DFT results

At the r2SCAN meta-GGA level, AlB3N4 in P-4m2 (pressure: 6 GPa) shows a lowest optical phonon frequency at Γ (imaginary shown as negative) of 295.7 cm⁻¹, a mean phonon thermal conductivity κph at a temperature of 300 K of 254.3 W/m·K, an in-plane (⊥ c) lattice thermal conductivity at 300 K of 297.4 W/m·K, a phonon thermal conductivity along the c-axis at 300 K of 167.9 W/m·K and a mean phonon thermal conductivity κph at 300 K, excluding phonon-isotope scattering of 285.8 W/m·K.